First-principles data

Calculations on BrGa2ITe2 (space group Cm) (on the lattice of Al2Te2BrI) with rVV10 (remark: without LO-TO splitting) yield a highest Γ-point phonon frequency of 258 1/cm. Calculations on HfY4Zn6Zr (space group C2/m) with SevenNet-l3i5 (machine-learned potential) (remark: without LO-TO splitting) yield a highest Γ-point phonon frequency of 172 1/cm. Calculations on BeTe2Zn (space group Pmc21) with PET-OMAD-S+D3(BJ) (machine-learned potential) (remark: without LO-TO splitting) yield a highest Γ-point phonon frequency of 494 1/cm. With SevenNet-0 (machine-learned potential), we obtain for Hf2CuH2 (space group I4/mmm) (remark: doubtful: it relaxed to a cell whose proportions differ from the given one's by over 8%; without LO-TO splitting) a highest Γ-point phonon frequency of 924 1/cm. With PET-OMAD-S (machine-learned potential), we obtain for Ba2IN (space group R-3m) (remark: without LO-TO splitting) a highest Γ-point phonon frequency of 335 1/cm. With PET-OMAD-S+D3(BJ) (machine-learned potential), we obtain for BrCdSb (space group P21/m) (on the lattice of CdSbI) (remark: without LO-TO splitting) a highest Γ-point phonon frequency of 186 1/cm. With DFT (PBEsol), we obtain for Ba2IrO4 (space group I4/mmm) (-1% uniaxial strain along [110]) (remark: without LO-TO splitting) a highest Γ-point phonon frequency of 607 1/cm. With DFT (PBEsol), we obtain for ZnSiN2 (space group R3m) (at 6 GPa) (remark: without LO-TO splitting) a highest Γ-point phonon frequency of 1026 1/cm.